Task: estimate the LDA on r2SCAN+rVV10 geometries result for an m-ZrO2 (-111) slab in vacuum (P21/c, 8 cation layers) (44 Å² surface cell, 4 H2O added to each of the top and bottom faces) (remark: not checked against measurements; some molecules are loosely bound and turn easily; sensitive to the arrangement of H).
Answer: absolute difference in E_vac between the top and bottom surfaces 0.05 eV

Q: What does PBEsol on r2SCAN+rVV10 geometries give for a free-standing (001) film of 6 cation layers cut from tetragonal (P42/nmc) HfO2 (indexed on a 3.6 × 3.6 × 5.2 Å cell, with 1 × (O replaced by NH) on each face per 25 Å² cell) (remark: not checked against measurements; it may have no barrier to the lower form; sensitive to the arrangement of H; only metastable)?
A: The absolute difference in E_vac between the top and bottom surfaces is 0.00 eV.

Task: estimate the r2SCAN on r2SCAN+rVV10 geometries result for a free-standing (110) film of 6 cation layers cut from tetragonal (P42/nmc) Hf0.5Zr0.5O2 (indexed on a 3.6 × 3.6 × 5.2 Å cell, Hf and Zr in alternate planes, with 2 NH3 taken up on each face per 26 Å² cell) (remark: not checked against measurements; it may have no barrier to the lower form; sensitive to the arrangement of H; only metastable).
Answer: absolute difference in E_vac between the top and bottom surfaces 0.00 eV